First-principles data

1. Sr₂AuAl₇ in P4mm, neutral Al vacancy (VAl) (site 4 of 5), 40-atom cell, from the pure elements: r2SCAN+SOC (remark: doubtful: it includes the strain energy of another functional's geometry) formation energy 1.71 eV
2. ScZrRuAg in P4mm, neutral Zr vacancy (VZr), 32-atom cell, from the pure elements: PBEsol formation energy 2.06 eV